Computed values

a free-standing (111) slab of nonpolar orthorhombic (Pbcn) Hf0.5Zr0.5O2 with 5 cation layers (indexing basis (a, b, c) = (4.9, 5.7, 5.2) Å, interleaved Hf and Zr planes, ε_∥ = +1.5% (biaxial), both faces bare) was studied in r²SCAN+rVV10 (remark: this method missed its lab check), where its expansion (+) or contraction (−) of the 1–2 cation layer spacing relative to bulk (numbering starts at the face with the higher vacuum level) equals 0.1 %, its expansion (+) or contraction (−) of the 2–3 cation layer spacing relative to bulk (numbering starts at the face with the higher vacuum level) equals 0.4 %, its expansion (+) or contraction (−) of the 3–4 cation layer spacing relative to bulk (numbering starts at the face with the higher vacuum level) equals 0.2 % and its expansion (+) or contraction (−) of the 4–5 cation layer spacing relative to bulk (numbering starts at the face with the higher vacuum level) equals 0.1 %.
a free-standing (101) film of 6 cation layers cut from anatase (I41/amd) TiO2 (2×1 cell, bare) was studied in r²SCAN+rVV10 (remark: this method missed its lab check), where its Δd_1,2/d_bulk (cation layers counted from the surface, average of both surfaces) equals 0.3 %, its Δd_2,3/d_bulk (cation layers counted from the surface, average of both surfaces) equals -0.3 % and its Δd_3,4/d_bulk (cation layers counted from the surface, average of both surfaces) equals -0.3 %.
a slab model of the monoclinic HfO2 (011) surface (P21/c, free-standing, 8 cation layers) (1 × (2 N replacing 3 O) per surface in a 37 Å² cell) was studied in r²SCAN+rVV10 (remark: not checked against measurements), where its Δd_1,2/d_bulk (cation layers counted from the surface, average of both surfaces) equals -11.6 %, its Δd_2,3/d_bulk (cation layers counted from the surface, average of both surfaces) equals 1.7 %, its Δd_3,4/d_bulk (cation layers counted from the surface, average of both surfaces) equals 0.1 % and its Δd_4,5/d_bulk (cation layers counted from the surface, average of both surfaces) equals 0.4 %.
an unsupported 5-cation-layer ZrO2 (201) slab cleaved from the antipolar Pbca phase (10.1 x 5.3 x 5.1 Å reference cell for hkl, uncovered surfaces) was studied in r²SCAN+rVV10 (remark: this method missed its lab check; it may have no barrier to the lower form; only metastable), where its expansion (+) or contraction (−) of the 1–2 cation layer spacing relative to bulk (numbering starts at the face with the higher vacuum level) equals -22.3 %, its expansion (+) or contraction (−) of the 2–3 cation layer spacing relative to bulk (numbering starts at the face with the higher vacuum level) equals 13.1 %, its expansion (+) or contraction (−) of the 3–4 cation layer spacing relative to bulk (numbering starts at the face with the higher vacuum level) equals -2.9 % and its expansion (+) or contraction (−) of the 4–5 cation layer spacing relative to bulk (numbering starts at the face with the higher vacuum level) equals -5.0 %.
a free-standing (10-10) film of 6 cation layers cut from wurtzite (P63mc) AlN (2×1 cell, with 3 H2O taken up on each face per 31 Å² cell) was studied in r²SCAN+rVV10 (remark: not checked against measurements), where its Δd_1,2/d_bulk (cation layers counted from the surface, average of both surfaces) equals 0.5 %, its Δd_2,3/d_bulk (cation layers counted from the surface, average of both surfaces) equals 0.1 % and its Δd_3,4/d_bulk (cation layers counted from the surface, average of both surfaces) equals 0.0 %.
Within r²SCAN+rVV10, an unsupported (001) nanosheet of 2 cation layers taken from the Pbcn polymorph of GeO2 (isostructural with α-PbO2) (4.3 x 5.3 x 4.8 Å reference cell for hkl, uncovered surfaces) (remark: this method missed its lab check; the film left that phase as it relaxed, and what it became depends on the search) is found to have a Δd_1,2/d_bulk (cation layers counted from the surface, average of both surfaces) of -9.0 %.
free-standing Al2O3(001) (θ parent phase, C2/m, thickness of 4 cation layers) (11.8 x 2.9 x 5.6 Å reference cell for hkl, uncovered surfaces) was studied in r²SCAN+rVV10 (remark: this method missed its lab check; it may have no barrier to the lower form; only metastable), where its Δd_1,2/d_bulk (cation layers counted from the surface, average of both surfaces) equals 3.3 % and its Δd_2,3/d_bulk (cation layers counted from the surface, average of both surfaces) equals -0.3 %.